Computed values

Calculations on Ca₅Sn₂P₆ [Pbam] with r²SCAN yield an electric field gradient V_zz at Sn of -3.87 ×10²¹ V/m² and a tin electric field gradient (EFG) asymmetry parameter of 0.72. Calculations on SrRhRuO₆ [P312] with r²SCAN yield an effective hole mass parallel to the ab plane of 0.88 m0 and a c-axis hole mass m_h,c of 13 m0. Calculations on SrRh₆SiP₃ [P-6m2] with r²SCAN yield a R at λ = 450 nm of 54 %, a R at λ = 550 nm of 50 %, a R at λ = 633 nm of 53 % and a R at λ = 650 nm of 53 %. With r2SCAN+U, we obtain for MgTi2O4 [I41/a] an effective hole mass parallel to the ab plane of 34 m0 and a c-axis hole mass m_h,c of 6.6 m0. Calculations on La₈Ge₅Bi [I-4] with r²SCAN yield an electric field gradient V_zz at Bi of 13.3 ×10²¹ V/m², a bismuth electric field gradient (EFG) asymmetry parameter of 0.00, an absolute value of the nuclear quadrupole coupling constant of bismuth of 136 MHz and a highest-frequency Bi NQR line of 22.6 MHz. Calculations on Fe2NiPd [I4/mmm] with r²SCAN yield a nearest-neighbour Fe–Fe distance of 2.60 Å and a Ni–Pd nearest-neighbor distance of 2.60 Å. With r²SCAN, we obtain for SrCuAu₁₁ [C2/m] a plasma energy of 5.05 eV, a square root of the mean-square Fermi velocity of 8.83 ×10⁵ m/s, a product of resistivity and mean free path of 18.1 ×10⁻¹⁶ Ω m², a min. plasma freq. of 4.56 eV, a maximum plasma energy ħω_p of 5.46 eV and a product of bulk resistivity and mean free path (ρ_0λ) along the optimal axis of 16.1 ×10⁻¹⁶ Ω m². Calculations on KNa₂TiF₆ [P1] with r2SCAN+U shifted to the HSE06 gap yield a n(589 nm) at 57° from the a axis of 1.40, an index of refraction at 31° to the b-axis for a wavelength of 589 nm of 1.41 and a n(589 nm) at 34° from the a axis of 1.42.